aluminum interfacial diffusion at the coincidence-lattice interface of Cu(111) against Ru(0001), matched at 13:12 surface cells, rotated by 16.1°, Ru strained by -2.7% and -2.7% by DFT-PBEsol (remark: the same calculation in r2SCAN missed its lab check; an idealized interface) => sum of migration energy along [$\bar{1}$01] and any defect formation energy 1.71 eV, sum of migration energy along [1$\bar{2}$1] and any defect formation energy 1.71 eV, activation energy difference relative to bulk diffusion, along the easiest direction -0.27 eV, activation energy in the easiest direction minus the bulk value, plus the segregation energy -0.61 eV